Computed values

| formula | space group | case | functional | remark | result |
|---|---|---|---|---|---|
| CsCl-type IrAl(100), Al termination, smooth bare surface | - | (1×1) slab | r2SCAN + Boltzmann transport | this method missed its lab check on pure metals | diffuseness 1 - p of electron scattering (share of drift momentum lost, 0 if specular) 0.005; added resistivity times thickness per surface of a thick film 0.27 μΩ cm nm; diffuseness 1 - p of electron scattering (share of drift momentum lost, 0 if specular) (before relaxation) 0.008; added resistivity times thickness per surface of a thick film (if it were fully diffuse) 50.28 μΩ cm nm |
| polar orthorhombic (Pca21) HfO2 with Y on 12.5% of the cation sites and compensating vacancies on 3.12% of the O sites | - | (111) film at 0% biaxial strain, one quasi-random Hf28Y4O62 cell, single domain, axis 1 the long one and 3 along the polarization as counted from fluorite | DFT (PBEsol) | not checked against measurements | elastic constant C44 73 GPa; elastic constant C55 54 GPa; elastic constant C66 99 GPa |
| dissociation of adsorbed AlH(CH3)F into AlH(CH3)* and F* on Al-terminated RuAl(100) | - | - | optB88-vdW//rev-vdW-DF2 | the same calculation in rev-vdW-DF2 missed its lab check | activation barrier from the adsorbed reactant 1.02 eV; energy of the transition state relative to the gas-phase reactant -1.35 eV |
| amorphous ternary oxide containing gallium and zinc in a mole ratio of 2 to 1 | - | Ga atom (bonded to 5 O; 3.89 Å from the defect) at an O vacancy holding one H (charge -1; as H on metal; the missing O was bonded to 3 Ga; nearest metals Ga at 1.9 Å, Ga at 1.9 Å, Ga at 2.3 Å, Zn at 3.2 Å and Ga at 3.3 Å) | r2SCAN meta-GGA | not checked against measurements; a learned potential made the glass; metals trap two of the electrons, and in HSE06 such forms are almost never as stable as charge +1; without the cell's charged background, about 0.2 eV higher per unit of positive charge; with the core hole its sign may differ | initial-state Ga 1s binding-energy shift (relative to its element's mean in the defect-free film) 0.24 eV; initial-state Ga 1s binding-energy shift (relative to the same atom without the defect) 0.29 eV |
| Ag | Fm-3m | freestanding 1.19 nm thick membrane with (111) surface orientation, made, thickness 5 ML, temperature 300 K, current direction [10-1] | RPBE on rescaled r2SCAN geometries | not checked against measurements | ballistic conductance per width 13.8 G₀/nm; ballistic conductance per cross-sectional area 0.878 ×10¹⁵ S/m²; ratio to the bulk's ballistic conductance per area 1.01; ratio to the bulk's conductivity (at the same constant relaxation time) 0.982 |
| elementary step CCHCH2CHCCH2CH2CHO* + O* → CCHCH2CHCCH2CH2CO* + OH* on Ir(111) | - | - | harmonic transition-state theory on r2SCAN+rVV10//rev-vdW-DF2 | the same calculation in rev-vdW-DF2 missed its lab check on barriers | log10 of the forward rate constant in s⁻¹ (200 °C, per site at unit coverages) 6.3; log10 of the forward rate constant in s⁻¹ (300 °C, per site at unit coverages) 7.5; log10 of the forward rate constant in s⁻¹ (400 °C, per site at unit coverages) 8.4; log10 of the backward rate constant in s⁻¹ (300 °C, per site at unit coverages) 1.4 |
| amorphous Si3N4 surface with 4.3 NH2 nm⁻² and 4.3 NH nm⁻² | - | reaction [C4H10O3Si]H* + HfCl4 → [C4H10O3Si]HfCl3* + HCl at a full inhibitor layer of butyltrihydroxysilane (bound by Si(nBu)(OH)3 + NH2* → SiC4H11O3* + NH3; 3.4 per nm²), 1.16 nm² supercell | r2SCAN+rVV10 | not checked against measurements; from a constrained structure, not a true saddle; its edge-sharing tetrahedra may be unusually reactive; one patch of a glass that a learned potential made; the slab has a lower form; the top may be a constrained point on the way into the layer | transition-state energy (relative to the separated reactants) -0.50 eV |
| hydroxylated monoclinic HfO2(001), with 7.6 bridging OH per nm² | - | reaction O-H* + GaMe3 → O-GaMe2* + CH4 (first ligand exchange), 1.06 nm² supercell | r2SCAN+rVV10 | - | H-C distance at the transition state (a bond that the reaction forms) 1.34 Å; Ga-O distance at the transition state (a bond that the reaction forms) 1.95 Å; O-H distance at the transition state (a bond that the reaction breaks) 1.30 Å; Ga-C distance at the transition state (a bond that the reaction breaks) 2.23 Å; lower bound on the transition state's imaginary frequency 1044 cm-1 |
| elementary step SiBr3Cl* → SiBr3* + Cl* on the Si-terminated (210) surface of TiSi (cell with b < c < a) | - | - | optB88-vdW//rev-vdW-DF2 | the same calculation in rev-vdW-DF2 missed its lab check; the path may rise further; only an estimate, as no saddle converged | activation barrier from the adsorbed reactant 0.20 eV; energy of the transition state relative to the gas-phase reactant -0.65 eV |
| otherwise bare Si(001)-(2×1) | - | reaction PCl2* → PCl* + Cl* (decomposition of an adsorbed fragment; the group's Cl moves to a surface Si atom that is two bonds from its site, and its P atom bonds to a surface Si atom that is two bonds from its site) at the two atoms of one dimer (Si-PCl2 and Si-Cl), 2.36 nm² surface cell | transition-state theory on HSE06-D3(BJ)//r2SCAN+rVV10 | r2SCAN+rVV10 missed its lab check on barriers; a bare dimer is flat rather than buckled in some state | log10 of the rate constant of crossing the barrier in s⁻¹ (400 °C) 9.5; log10 of the rate constant of crossing the barrier in s⁻¹ (600 °C) 10.2; log10 of the rate constant of crossing the barrier in s⁻¹ (800 °C) 10.7; log10 of the rate constant of crossing the barrier in s⁻¹ (1000 °C) 11.0 |
| the gas-phase reaction Al(CH3CH(CH2)CH3)2Cl → Al(CH3CH(CH2)CH3)2 + Cl | - | - | ωB97M-V//PBE0-D3(BJ) in PySCF | not checked against measurements | reaction enthalpy at 298 K 525.5 kJ/mol |
| Al(CH3)2Cl* dissociation to Al(CH3)2* + Cl* at the (111) surface of nickel | - | - | r2SCAN+rVV10//rev-vdW-DF2 | the same calculation in rev-vdW-DF2 missed its lab check; a bond is so stretched that an adsorbate may be little more than its pieces; a pose with a barely broken bond is lower; the path may not begin at the reactant's pose; it probably has a faster way to split | activation barrier from the adsorbed reactant 0.00 eV |
| H_i defect in amorphous In-Ga-Zn oxide, cation ratio In:Ga:Zn = 2:1:1 | - | charge state 0, H bonded to Zn (1.73 Å), closest O 2.36 Å away from H | r2SCAN meta-GGA | a learned potential made the glass | Bader charge of H -0.21 e |
| Mg + Rh system (two neutral atoms in free space) | - | lowest state found, E(AB) − E(A) − E(B) | scalar-relativistic MP2 | not checked against measurements | interaction energy (0.5 Å apart) 1041.8 eV; interaction energy (0.6 Å apart) 588.1 eV; interaction energy (0.7 Å apart) 355.1 eV; interaction energy (0.8 Å apart) 222.3 eV; interaction energy (0.9 Å apart) 141.4 eV; interaction energy (1 Å apart) 89.36 eV |
| dissociation of adsorbed HCO into CO* and H* on Si-terminated NiSi2(111) | - | - | r2SCAN+rVV10//rev-vdW-DF2 | the same calculation in rev-vdW-DF2 missed its lab check | activation barrier from the adsorbed reactant 0.97 eV |
| gas-phase dissociative ionization e⁻ + Al(iBu)2 → Al(iBu)⁺ + iBu + 2 e⁻ | - | - | ωB97M-V//ωB97X-D3(BJ) | not checked against measurements | thermochemical threshold energy at 0 K 8.83 eV |
| conversion of Ir(acac)(CO)2 to IrH(acac)Cl(CO)2 by vapor-phase oxidative addition of HCl | - | acac: acetylacetonate | PW6B95-D3(BJ)//ωB97X-D3(BJ) | the same calculation in ωB97M-V missed its lab check on transition metals' reaction enthalpies | reaction enthalpy at 298 K -30.5 kJ/mol |
| amorphous phase of In-Ga-Zn-O with 2:2:1 cation stoichiometry | - | O atom (bonded to 3 Ga; 3.86 Å from the defect) at interstitial H (charge -1; as a hydroxyl; nearest metals Zn at 2.3 Å, Ga at 2.4 Å, Ga at 2.4 Å, In at 2.8 Å and In at 2.9 Å) | LAK on r2SCAN geometries | such values missed their lab check; a learned potential made the glass; it may ionize in a larger cell; metals trap two of the electrons, and in HSE06 such forms are almost never as stable as charge +1 | quadrupole coupling C_Q of ¹⁷O 3.92 MHz |
| a-Al2O3 with F at an areal density of 7.2 × 10¹⁴ cm⁻² | - | etch step *AlF + HCl(g) → *AlF-Cl + H (on 1 O) (HCl splitting its H-Cl bond), at a site with one Al that starts bonded to F at 1.78, O at 1.80, O at 1.88, O at 1.88 and O at 1.88 Å, 1.11 nm² cell | r2SCAN+rVV10 | a surface atom is also pulled from its site; one patch of a glass that a learned potential made; one site of one small amorphous model; the surface is metastable, as it has a lower form | zero-point correction to the reaction energy (from the separated reactants to the product) 0.13 eV |
| SiH3N(CH3)2 adsorbed on the Mo (321) facet | - | - | rev-vdW-DF2 | some starts fell apart, so it may be short-lived | zero-point energy change on adsorption -0.04 eV; net Bader charge on the adsorbate -0.79 e; work function change on adsorption (one adsorbate per 1.11 nm²) -0.53 eV; highest harmonic wavenumber of the adsorbate 3016 cm-1 |
| gas-phase dissociative ionization e⁻ + IrCp(C2Me2) → IrCp⁺ + MeC≡CMe + 2 e⁻ | - | C2Me2: 2-butyne | B2GP-PLYP-D3(BJ)//ωB97X-D3(BJ) | not checked against measurements | thermochemical threshold energy at 0 K 10.98 eV |
| gas-phase dissociative ionization e⁻ + SiBr(OMe)3 → Si(OMe)3⁺ + Br + 2 e⁻ | - | - | PBE0-D3(BJ)//ωB97X-D3(BJ) | not checked against measurements | thermochemical threshold energy at 0 K 10.51 eV |
| gaseous Ru(allyl)Br | - | name: (allyl)bromoruthenium | B2GP-PLYP-D3(BJ)//ωB97X-D3(BJ) | not checked against measurements; a ground state's spin is unsure | adiabatic ionization energy 7.94 eV |
| CHC(C)NH2 adsorbed on the Co (0001) facet | - | - | rev-vdW-DF2 | this method missed its lab check | formation energy (against CH4(g), NH3(g) and H2(g)) 3.61 eV |